Within DD-r²SCAN, a Si vacancy defect neighboring a S atom occupying a C lattice site in 4H-SiC in P6₃mc (hk pair with h on the C sublattice and k on the Si sublattice, net magnetic moment 2 μB when the charge is 0 and 1 μB when it is -1) (remark: the spin is unsure; such barriers missed their lab check, and real ones can be far lower) is found to have a ΔEb for e⁻ capture (Marcus), initial charge state 0 of 0.81 eV and a Marcus activation energy for hole capture by the defect in charge state -1 of 1.77 eV.
Co at an interstitial site neighboring a substitutional Zn atom in Si (μ_tot(q = 0) = 1 μB, μ_tot(q = -1) = 2 μB) was studied in DD-r²SCAN (remark: the spin is unsure; the carrier changes its orbital on the way; such barriers missed their lab check, and real ones can be far lower), where its ΔEb for e⁻ capture (Marcus), initial charge state 0 equals 1.14 eV and its Marcus activation energy for hole capture by the defect in charge state -1 equals 0.17 eV.